First-principles data

Crystal	System	Functional	Remark	Result
(10-10) face of AlN with no preadsorbed species	etch step CHF3(g) → CF2 (near the surface, with no covalent bond to it) + F (on 1 Al) + H (on 1 N) (CHF3 breaking its C-F bond), cell area 0.93 nm²	r²SCAN+rVV10	other bonds change too	zero-point correction to the activation barrier (from the adsorbed state) -0.16 eV; zero-point correction to the transition-state energy (relative to the separated reactants) -0.14 eV
α-quartz SiO2(10-10) with 7.6 vicinal silanols per nm²	etch step (*O)3Si(OH) + HCl(g) → (*O)2SiCl(OH) + *OH (HCl breaking the Si-O back bond), 1.31 nm² cell	r²SCAN+rVV10	-	zero-point correction to the activation barrier (from the adsorbed state) 0.05 eV; zero-point correction to the transition-state energy (relative to the separated reactants) 0.10 eV; zero-point correction to the adsorption energy before reaction 0.06 eV; zero-point correction to the reaction energy (from the separated reactants to the product) 0.12 eV
Si(110) with a single hydrogen atom chemisorbed on each first-layer silicon atom	etch step (*Si)(*SiH)2SiH + H2O(g) + NH3(g) → (*Si)(*SiH)2Si(OH) + H2(g) + NH3(g) (H2O replacing H, with NH3 as the proton's relay), cell area 1.25 nm²	r²SCAN+rVV10	-	zero-point correction to the activation barrier (from the adsorbed state) 0.02 eV; zero-point correction to the transition-state energy (relative to the separated reactants) 0.16 eV; zero-point correction to the co-adsorption energy of both molecules before reaction 0.13 eV; zero-point correction to the reaction energy (from the separated reactants to the separated products) -0.14 eV
clean anatase TiO2 (101) surface	reaction Ti(NMe2)3* → Ti(NMe2)2* + NMe2* (further dissociation; following Ti(NMe2)4 → Ti(NMe2)3* + NMe2*; the grafted Ti is bonded to three O of the surface), cell area 1.16 nm²	r²SCAN+rVV10	-	zero-point correction to the activation barrier -0.03 eV; zero-point correction to the reaction energy -0.01 eV
otherwise clean Ge(001)-2×1 at ε∥ = −3.0%	reaction SiH3* → SiH2* + H* (decomposition of an adsorbed fragment; the group's H moves to a surface Ge atom that is three or more bonds from its site, and its Si atom bonds to a surface Ge atom that is two bonds from its site) at the two atoms of one dimer (Ge-SiH3 and Ge-H), 2.41 nm² supercell	r²SCAN+rVV10	-	zero-point correction to the activation barrier -0.10 eV
otherwise clean InSb(110) surface	reaction H* + H* → H2(g) (recombinative desorption) at two bonded surface atoms (In-H and Sb-H), 1.80 nm² supercell	r²SCAN+rVV10	-	zero-point correction to the activation barrier -0.06 eV; zero-point correction to the reaction energy (to the separated products) -0.06 eV
bare Pt(111)	reaction MoCl5 → MoCl4* + Cl* (dissociative adsorption), 1.07 nm² cell	r²SCAN+rVV10	its electronic state is in doubt	zero-point correction to the activation barrier (from the adsorbed state) -0.01 eV; zero-point correction to the transition-state energy (relative to the separated reactants) 0.01 eV; zero-point correction to the adsorption energy before reaction 0.02 eV; zero-point correction to the reaction energy (from the separated reactants to the product) 0.01 eV
fluorinated m-ZrO2(-111) with 18.0 F/nm²	ligand transfer F* + TiCl4 → Cl* + TiFCl3, which hands Cl to a top Zr atom (originally bonded to 5 F and 3 O; already with 1 Cl in place of as many F), 1.33 nm² supercell	r²SCAN+rVV10	the saddle may be that of another motion; the starting surface has a lower form; the surface is metastable, as it has a lower form	zero-point correction to the activation barrier (from the adsorbed state) 0.01 eV; zero-point correction to the transition-state energy (relative to the separated reactants) 0.02 eV